Simulation summary

monoclinic FeBSe3 (space group #12) | r2SCAN+rVV10 | site magnetic moment (max.) 1.82 μ_B | μ_0M_s 0.00 T | magnitude of the spin polarization at the Fermi level 0.00 % | energetic preference for ferromagnetism over the lowest-lying alternative ordering -37 meV per magnetic atom
orthorhombic Mn5FeAl3B6 (space group #38) | r2SCAN meta-GGA | site magnetic moment (max.) 2.30 μ_B | μ_0M_s 0.00 T | magnitude of the spin polarization at the Fermi level 0.00 % | energetic preference for ferromagnetism over the lowest-lying alternative ordering -111 meV per magnetic atom
Mn3PdGa8 (space group P4/mmm) | r2SCAN meta-GGA | site magnetic moment (max.) 3.13 μ_B | μ_0M_s 0.09 T | magnitude of the spin polarization at the Fermi level 20 % | energetic preference for ferromagnetism over the lowest-lying alternative ordering -141 meV per magnetic atom
orthorhombic Y3B2 (space group #71) | r2SCAN meta-GGA | site magnetic moment (max.) 0.15 μ_B | μ_0M_s 0.00 T | magnitude of the spin polarization at the Fermi level 0.00 %
triclinic RbNaCoMnSe3 (space group #2) | r2SCAN meta-GGA | site magnetic moment (max.) 4.09 μ_B | μ_0M_s 0.00 T | energetic preference for ferromagnetism over the lowest-lying alternative ordering -175 meV per magnetic atom
Ni3ZrO5 (space group Pc) | r2SCAN+U | site magnetic moment (max.) 1.67 μ_B | μ_0M_s 0.00 T | energetic preference for ferromagnetism over the lowest-lying alternative ordering -91 meV per magnetic atom
TiMn3RuP4 (space group P21/m) | r2SCAN+rVV10 (remark: the magnetic order is undecided) | site magnetic moment (max.) 3.08 μ_B | μ_0M_s 0.00 T | magnitude of the spin polarization at the Fermi level 0.00 % | energetic preference for ferromagnetism over the lowest-lying alternative ordering -26 meV per magnetic atom
hexagonal Mn3AlC2 (space group #194) | r2SCAN meta-GGA | site magnetic moment (max.) 2.45 μ_B | μ_0M_s 0.00 T | magnitude of the spin polarization at the Fermi level 0.00 % | energetic preference for ferromagnetism over the lowest-lying alternative ordering -29 meV per magnetic atom
NbMoMn3P5 (space group P-6m2) | r2SCAN+rVV10 | site magnetic moment (max.) 2.81 μ_B | μ_0M_s 0.00 T | magnitude of the spin polarization at the Fermi level 0.00 % | energetic preference for ferromagnetism over the lowest-lying alternative ordering -50 meV per magnetic atom
monoclinic BaCr2RuO6 (space group #12) | r2SCAN+U (remark: the magnetic order is undecided) | site magnetic moment (max.) 2.41 μ_B | μ_0M_s 0.40 T | magnitude of the spin polarization at the Fermi level 100 % | energetic preference for ferromagnetism over the lowest-lying alternative ordering -28 meV per magnetic atom
orthorhombic Mn2FeAl (space group #44) | r2SCAN meta-GGA | site magnetic moment (max.) 3.22 μ_B | μ_0M_s 0.00 T | magnitude of the spin polarization at the Fermi level 0.00 % | energetic preference for ferromagnetism over the lowest-lying alternative ordering -63 meV per magnetic atom
monoclinic KNiO2 (space group #12) | r2SCAN+U | site magnetic moment (max.) 1.03 μ_B | μ_0M_s 0.00 T | energetic preference for ferromagnetism over the lowest-lying alternative ordering -5.9 meV per magnetic atom